When a barium-on-cesium substitution (Ba_Cs) in orthorhombic Cs2GeAs2 (space group Ibam, #72) (25% Ba substitution) is calculated with rSCAN (remark: doubtful: the cells may be in different spin or electronic states, so their differences needn't come from the stated change), the calculated widest gap near the Fermi level is 0.749 eV.
When trigonal francium silver tin fluoride (FrAgSnF6) (space group P312, #149) is calculated with r²SCAN, the bulk modulus is 22 GPa.
When the (110) facet of tetragonal Ti3Co2 intermetallic (space group P4/mmm, #123) (4.2 Å slab) is calculated with PBEsol+DMFT, the calculated band gap is 0.0 eV.
We ran DFT-LDA on the (110) facet of tetragonal Hf5RuRh4 intermetallic (space group P4/mmm, #123) (9.3 Å slab) and found that its work function is 3.9 eV.
We ran HSE on a slab model of the (010) surface of thallium indium iodide (Tl4InI5) (about 10 Å thick, with sodium in place of the outermost indium) and found that its electron affinity is 2.7 eV.
We ran GGA-PBEsol on a lanthanum-on-molybdenum substitution (La_Mo) (site 1 of 2) in hexagonal molybdenum nitride (MoN) (space group P63/mmc, #194) (1 out of 16) (remark: doubtful) and found that its substitution energy is 1.2 eV.
When rhombohedral titanium iridium oxide (TiIr3O8) (space group R-3, #148) is calculated with MVS, the density of states within about 0.4 eV of the Fermi level is 0.461 states/eV per atom.
We ran r²SCAN on the (11-20) facet of rhombohedral CoCu2Al4 intermetallic (space group R-3m, #166) (6.9 Å slab) and found that its mean distance to the nearest neighbour is 2.468 Å, its distance between the film's outermost nuclei is 5.736 Å and its shortest distance between two atoms is 2.353 Å.